First-principles data

r2SCAN+rVV10 run on unsupported 8-cation-layer (101) slab cleaved from ferroelectric o-HfO₂ (Pca21), P ∥ c, 2 H₂O(ads) per face and 1 H⁺ transferred (+ face → − face) per 36 Å² cell (remark: not checked against measurements) finished: interlayer separation Δz between cation planes 1 and 2 (plane 1 at the positive polar surface) = 1.730 Å, interlayer separation Δz between cation planes 2 and 3 (plane 1 at the positive polar surface) = 1.857 Å, interlayer separation Δz between cation planes 3 and 4 (plane 1 at the positive polar surface) = 1.795 Å, interlayer separation Δz between cation planes 4 and 5 (plane 1 at the positive polar surface) = 1.822 Å, interlayer separation Δz between cation planes 5 and 6 (plane 1 at the positive polar surface) = 1.806 Å, interlayer separation Δz between cation planes 6 and 7 (plane 1 at the positive polar surface) = 1.825 Å
r2SCAN+rVV10 run on substrate-free ZrO₂ film 6 cation layers thick, cut parallel to the (001) plane of the monoclinic P21/c crystal, H₂O coverage of 4 per 27 Å² on each side (remark: not checked against measurements) finished: mean interplanar spacing of cation planes 1 and 2 over both film surfaces, indexed from each surface inwards = 2.631 Å, mean interplanar spacing of cation planes 2 and 3 over both film surfaces, indexed from each surface inwards = 2.611 Å, mean interplanar spacing of cation planes 3 and 4 over both film surfaces, indexed from each surface inwards = 2.616 Å
r2SCAN+rVV10 run on unsupported 6-cation-layer (100) slab cleaved from ferroelectric o-Hf₀.₅Zr₀.₅O₂ (Pca21), alternating hafnium and zirconium planes, polar c axis, lattice relaxed in the film plane, areas taken as cut, both faces bare and named by the polarization as cut (remark: not checked against measurements; the film left that phase as it relaxed, and what it became depends on the search) finished: interlayer separation Δz between cation planes 1 and 2 (plane 1 at the positive polar surface) = 2.457 Å, interlayer separation Δz between cation planes 2 and 3 (plane 1 at the positive polar surface) = 2.740 Å, interlayer separation Δz between cation planes 3 and 4 (plane 1 at the positive polar surface) = 2.446 Å, interlayer separation Δz between cation planes 4 and 5 (plane 1 at the positive polar surface) = 2.740 Å, interlayer separation Δz between cation planes 5 and 6 (plane 1 at the positive polar surface) = 2.457 Å